DFT results

Within PBEsol+DMFT, the (110) surface of IrRhCoAl3 in P4mm (6.2 Å film) is found to have a largest lasting moment of a d shell in the paramagnet of 0.366 μB, a largest instantaneous moment of a d shell of 1.425 μB and a mass enhancement of the quasiparticles of 1.351. Within PBEsol+DMFT, Fe3Pt2Ni in C2/m, monoclinic is found to have a largest lasting moment of a d shell in the paramagnet of 2.460 μB and a largest instantaneous moment of a d shell of 2.729 μB. Within PBEsol+DMFT, CrNi3S4 in P-43m, cubic is found to have a largest lasting moment of a d shell in the paramagnet of 0.220 μB, a largest instantaneous moment of a d shell of 1.930 μB and a mass enhancement of the quasiparticles of 1.524. The Ru_Ga defect in digallium pentatelluride (Ga2Te5) in I4/m, tetragonal (1 out of 8) was studied in PBEsol+DMFT, where its largest lasting moment of a d shell in the paramagnet equals 0.459 μB and its largest instantaneous moment of a d shell equals 1.424 μB. Ta6OsRu in P4/mmm, tetragonal was studied in PBEsol+DMFT, where its largest lasting moment of a d shell in the paramagnet equals 0.079 μB, its largest instantaneous moment of a d shell equals 1.513 μB and its mass enhancement of the quasiparticles equals 1.030. tistarite (titanium(III) oxide) was studied in PBEsol+DMFT, where its largest lasting moment of a d shell in the paramagnet equals 0.147 μB and its largest instantaneous moment of a d shell equals 1.329 μB. Within PBEsol+DMFT, the C_B defect in YFeCo3B in P6/mmm, hexagonal (1 out of 6) is found to have a largest lasting moment of a d shell in the paramagnet of 2.249 μB and a largest instantaneous moment of a d shell of 2.575 μB. Within PBEsol+DMFT, CuZn2P2O8 in P-1, triclinic is found to have a largest lasting moment of a d shell in the paramagnet of 0.871 μB and a largest instantaneous moment of a d shell of 0.942 μB. L12 FePt3 was studied in PBEsol+DMFT (remark: not the ground state), where its largest lasting moment of a d shell in the paramagnet equals 2.934 μB and its largest instantaneous moment of a d shell equals 3.071 μB. The V_Fe[0] defect in FeCo3Si4 in R3, rhombohedral (calculated in a cell of 32 atoms) was studied in PBEsol+DMFT, where its largest lasting moment of a d shell in the paramagnet equals 0.300 μB and its largest instantaneous moment of a d shell equals 1.622 μB. Within PBEsol+DMFT, the Ge_Sn defect in ordered Fe3Sn0.5Si0.5 in P4/mmm, tetragonal (1 out of 4) is found to have a largest lasting moment of a d shell in the paramagnet of 2.390 μB and a largest instantaneous moment of a d shell of 2.632 μB. Within PBEsol+DMFT, a (111)-oriented slab of Y2FeGa6 (slab thickness of about 15 Å, surface indexed in the ordered cell) is found to have a largest lasting moment of a d shell in the paramagnet of 1.361 μB, a largest instantaneous moment of a d shell of 2.077 μB and a mass enhancement of the quasiparticles of 2.205. Within PBEsol+DMFT, the Cu_Ni defect in Rb2CdNiF6 in Fm-3m, cubic (1 out of 4) (remark: not the ground state) is found to have a largest lasting moment of a d shell in the paramagnet of 1.928 μB and a largest instantaneous moment of a d shell of 1.946 μB. Within PBEsol+DMFT, the Fe_Ti defect (site 1 of 2) in ordered Hf0.5Ti2.5NbN4 in I4/mmm, tetragonal (10% Fe-doped) is found to have a largest lasting moment of a d shell in the paramagnet of 2.512 μB and a largest instantaneous moment of a d shell of 2.671 μB. The Co_Ga defect (4-fold site) in Ca2Ga2O5 in Ima2, orthorhombic (12.5% Co-doped) was studied in PBEsol+DMFT, where its largest lasting moment of a d shell in the paramagnet equals 3.686 μB and its largest instantaneous moment of a d shell equals 3.723 μB. A (10-10) slab of Y3NiGa3Si2 in P-62m, hexagonal (film 5.9 angstroms in thickness) was studied in PBEsol+DMFT, where its largest lasting moment of a d shell in the paramagnet equals 0.034 μB, its largest instantaneous moment of a d shell equals 1.009 μB and its mass enhancement of the quasiparticles equals 1.041. Within PBEsol+DMFT, Mn substituting for Fe in BaFe2Al9 in P6/mmm (16.7% Mn) is found to have a largest lasting moment of a d shell in the paramagnet of 1.151 μB and a largest instantaneous moment of a d shell of 2.101 μB. Within PBEsol+DMFT, the V_O[0] defect (next to 1 Mn and 1 W) in Ba3Mn2WO9 in P-3m1, trigonal (calculated in a cell of 30 atoms) is found to have a largest lasting moment of a d shell in the paramagnet of 4.490 μB and a largest instantaneous moment of a d shell of 4.552 μB. ordered TaMoS2.5Se1.5 in P3m1, trigonal was studied in PBEsol+DMFT, where its largest lasting moment of a d shell in the paramagnet equals 0.000 μB and its largest instantaneous moment of a d shell equals 1.750 μB. A (100) film of CuFeSb (about 8 Å thick, with Mn for the outermost Cu) was studied in PBEsol+DMFT, where its largest lasting moment of a d shell in the paramagnet equals 3.824 μB and its largest instantaneous moment of a d shell equals 3.916 μB. TiNi5 in Cmmm was studied in PBEsol+DMFT, where its largest lasting moment of a d shell in the paramagnet equals 0.138 μB, its largest instantaneous moment of a d shell equals 1.610 μB and its mass enhancement of the quasiparticles equals 1.609. Within PBEsol+DMFT, a neutral Bi vacancy in TiBiSe2 in P-6m2 (36-atom cell) is found to have a largest lasting moment of a d shell in the paramagnet of 0.425 μB and a largest instantaneous moment of a d shell of 1.583 μB. Within PBEsol+DMFT, the Ge_Si defect in CaFe2Si2 in I4/mmm, tetragonal (1 out of 10) is found to have a largest lasting moment of a d shell in the paramagnet of 1.211 μB and a largest instantaneous moment of a d shell of 2.043 μB. Within PBEsol+DMFT, a (010)-oriented slab of FeCo2B (approximately 10 Å thick, with Ni on the outermost Co sites) is found to have a largest lasting moment of a d shell in the paramagnet of 1.971 μB and a largest instantaneous moment of a d shell of 2.416 μB. cobalt pyroborate (Co2B2O5) in P-1, triclinic was studied in PBEsol+DMFT, where its largest lasting moment of a d shell in the paramagnet equals 2.896 μB and its largest instantaneous moment of a d shell equals 2.914 μB. The Pd_Ni defect (next to 2 Au and 10 Ni) in Ni8Au in I4/mmm, tetragonal (12.5% Pd-doped) was studied in PBEsol+DMFT, where its largest lasting moment of a d shell in the paramagnet equals 0.443 μB and its largest instantaneous moment of a d shell equals 1.042 μB. MnCo2Ga3 in P4/mmm, tetragonal was studied in PBEsol+DMFT, where its largest lasting moment of a d shell in the paramagnet equals 2.365 μB and its largest instantaneous moment of a d shell equals 2.849 μB. Within PBEsol+DMFT, the Au_Ga defect in MnGaGe in P4/nmm, tetragonal (1 out of 8) is found to have a largest lasting moment of a d shell in the paramagnet of 2.009 μB and a largest instantaneous moment of a d shell of 2.634 μB. IrRh2Pt in R-3m, rhombohedral was studied in PBEsol+DMFT, where its largest lasting moment of a d shell in the paramagnet equals 0.136 μB, its largest instantaneous moment of a d shell equals 1.293 μB and its mass enhancement of the quasiparticles equals 1.128. Within PBEsol+DMFT, a (010) slab of CrGa2Sb2 in Ibam, orthorhombic (film 17.5 angstroms in thickness) is found to have a largest lasting moment of a d shell in the paramagnet of 2.234 μB and a largest instantaneous moment of a d shell of 2.803 μB. Within PBEsol+DMFT, the (0001) surface of Ni3Fe in P63/mmc (4.0 Å film) is found to have a largest lasting moment of a d shell in the paramagnet of 2.717 μB and a largest instantaneous moment of a d shell of 2.871 μB. A (110) slab of FeRh2Al3 in P4/mmm, tetragonal (film 8.3 angstroms in thickness) was studied in PBEsol+DMFT, where its largest lasting moment of a d shell in the paramagnet equals 1.763 μB, its largest instantaneous moment of a d shell equals 2.214 μB and its mass enhancement of the quasiparticles equals 2.511.